First-principles data

crystal  symmetry  system  functional  ordering energy from a machine-learning potential, with cells relaxed by the potential rather than by DFT [meV atom⁻¹]
tetragonal Hf₂Zr₂O  P4/mmm  pair: Hf Zr  a learned potential, in random cells that it relaxed and DFT didn't  8
orthorhombic ordered CdTe₀.₂₅S₀.₇₅  Pmn2₁  pair: S Te  a learned potential, in random cells that it relaxed and DFT didn't  7